L12 Cu3Au(111) surface (space group Pm-3m), 6.6 Å film | PBE (remark: doubtful) | electronic DOS in a window of about ±0.2 eV centered on the Fermi energy: 0.530 states/eV per atom
CoTe2(010) surface (space group Pnnm), 18.6 Å film | LDA | electronic DOS in a window of about ±0.2 eV centered on the Fermi energy: 0.575 states/eV per atom
Hf3S2Se2Te2 (space group C2/m) | LDA | electronic DOS in a window of about ±0.2 eV centered on the Fermi energy: 0.162 states/eV per atom
Ta2C, film, in (10-10) orientation,, about 8 Å thick, with Nb for the outermost Ta | RPBE | electronic DOS in a window of about ±0.2 eV centered on the Fermi energy: 0.739 states/eV per atom
TaN(10-10) surface (space group P-62m), 16.5 Å film | PBE | electronic DOS in a window of about ±0.2 eV centered on the Fermi energy: 0.249 states/eV per atom
CuAl3 (space group P-3m1), (10-10) surface, 7.2 Å film | PBE+D3(BJ) | electronic DOS in a window of about ±0.2 eV centered on the Fermi energy: 0.305 states/eV per atom
BaAu2PbO4 (space group C2/m) | revPBE (remark: doubtful) | electronic DOS in a window of about ±0.2 eV centered on the Fermi energy: 0.178 states/eV per atom
FeO(101) surface (space group P42/mmc), 7.3 Å film | revPBE (remark: not the ground state) | electronic DOS in a window of about ±0.2 eV centered on the Fermi energy: 0.697 states/eV per atom | electron spin polarization in an energy window around E_F: -81.31 % | largest local magnetic moment (spin contribution): 3.133 μ_B
rock-salt YSb(001) surface (space group Fm-3m), 12.2 Å film | PBEsol | electronic DOS in a window of about ±0.2 eV centered on the Fermi energy: 0.130 states/eV per atom
RuB2(100) surface (space group Pmmn), 7.1 Å film | PBEsol | electronic DOS in a window of about ±0.2 eV centered on the Fermi energy: 0.291 states/eV per atom
Ni, film, in (110) orientation,, about 7 Å thick, with Fe for the outermost Ni | PBEsol | electronic DOS in a window of about ±0.2 eV centered on the Fermi energy: 1.391 states/eV per atom | electron spin polarization in an energy window around E_F: -73.30 % | largest local magnetic moment (spin contribution): 2.868 μ_B
ordered Ta0.5Nb0.5C(11-20) surface (space group P-6m2), 9.1 Å film | PBEsol | electronic DOS in a window of about ±0.2 eV centered on the Fermi energy: 0.569 states/eV per atom
RuVO4 (space group Cmmm) | LDA | electronic DOS in a window of about ±0.2 eV centered on the Fermi energy: 0.571 states/eV per atom
TiSi, film, in (100) orientation,, about 7 Å thick, with Zr for the outermost Ti | r2SCAN+rVV10 | electronic DOS in a window of about ±0.2 eV centered on the Fermi energy: 0.470 states/eV per atom
CoNiO2 (space group R-3m) | PBE (remark: doubtful) | electronic DOS in a window of about ±0.2 eV centered on the Fermi energy: 0.344 states/eV per atom
Pd2CoFe (space group Pmmm) | LDA | electronic DOS in a window of about ±0.2 eV centered on the Fermi energy: 1.128 states/eV per atom | ⟨v_F⟩: 2.510 10⁵ m/s | electron spin polarization in an energy window around E_F: -72.43 % | largest local magnetic moment (spin contribution): 2.917 μ_B
SrFe2As2 (space group I4/mmm) | r2SCAN (remark: doubtful) | electronic DOS in a window of about ±0.2 eV centered on the Fermi energy: 0.587 states/eV per atom
BiSn (space group Cmce) | PBEsol | electronic DOS in a window of about ±0.2 eV centered on the Fermi energy: 0.529 states/eV per atom
GeSb(001) surface (space group Fm-3m), 11.4 Å film | PBE | electronic DOS in a window of about ±0.2 eV centered on the Fermi energy: 0.456 states/eV per atom
TiCu, (001) film, about 12 Å thick, with W for the outermost Ti | PBEsol | electronic DOS in a window of about ±0.2 eV centered on the Fermi energy: 0.929 states/eV per atom
Sc2VN3 (space group P-3m1), (10-10) surface, 13.3 Å film | PBEsol | electronic DOS in a window of about ±0.2 eV centered on the Fermi energy: 0.404 states/eV per atom
rock-salt AlAs(001) surface (space group Fm-3m), 13.3 Å film | PBE+D3(BJ) | electronic DOS in a window of about ±0.2 eV centered on the Fermi energy: 0.418 states/eV per atom
ThCr2Si2-type Rh2BaAs2(101) surface, 3.8 Å film | PBEsol | electronic DOS in a window of about ±0.2 eV centered on the Fermi energy: 1.133 states/eV per atom
MoTiSi4(110) surface (space group F222), 6.1 Å film | PBE | electronic DOS in a window of about ±0.2 eV centered on the Fermi energy: 0.617 states/eV per atom